Calculated properties

(110) CaY2Ru surface in P4/mmm, 7.2 Å film / HISS (remark: doubtful: it includes the strain energy of another functional's geometry) / surface energy 1.07 J m-2
WMoTe4, sheet / r2SCAN / ionization energy 4.95 eV